Computed values

PBEsol predicts that Sc3As2S (Immm, orthorhombic) ((100) plane strained biaxially by -3%) has a lowest ω_opt(Γ) (< 0 if imaginary) of 113.9 cm^-1. r2SCAN gives SrIrFeB2 (I-4m2, tetragonal) a lowest ω_opt(Γ) (< 0 if imaginary) of 94.83 cm^-1. PBEsol predicts that LiBeP (P-6m2) has a lowest ω_opt(Γ) (< 0 if imaginary) of -314.0 cm^-1. PBEsol gives ScGa2AlN4 (P-4m2, tetragonal) a lowest ω_opt(Γ) (< 0 if imaginary) of 126.4 cm^-1, a direction-averaged optical dielectric constant of 5.976, a zero-frequency electronic refractive index (directional average) of 2.445 and a birefringence (n_e − n_o) of 0.009. r2SCAN predicts that Na2SrGeBr6 (R3, rhombohedral) (lattice parameters set to Na2SrSnBr6 values) has a lowest ω_opt(Γ) (< 0 if imaginary) of 46.17 cm^-1. LDA predicts that Pb2HgSe2Te (P-3m1, trigonal) has a lowest ω_opt(Γ) (< 0 if imaginary) of 37.81 cm^-1. PBEsol predicts that MgGa2Al2 (I4/mmm, tetragonal) has a lowest ω_opt(Γ) (< 0 if imaginary) of 48.25 cm^-1. r2SCAN gives Cr2Mn3Al (P4/mmm, tetragonal) (external pressure of 10 GPa) a lowest ω_opt(Γ) (< 0 if imaginary) of 144.9 cm^-1. SevenNet-0 (machine-learned potential) gives Ge3Si5 (I-42m, tetragonal) a lowest ω_opt(Γ) (< 0 if imaginary) of 122.1 cm^-1. PBEsol predicts that GaAl3N2Sb2 (P-4m2, tetragonal) (remark: doubtful: the pseudopotential, basis or grid may have caused an error) has a lowest ω_opt(Γ) (< 0 if imaginary) of -164.3 cm^-1. PET-OMat-S (machine-learned potential) gives Hf4GaGeC2 (P-6m2) a lowest ω_opt(Γ) (< 0 if imaginary) of 54.18 cm^-1. BLYP predicts that Au2AgZn (P4/mmm, tetragonal) (remark: doubtful: the pseudopotential, basis or grid may have caused an error) has a lowest ω_opt(Γ) (< 0 if imaginary) of 64.21 cm^-1.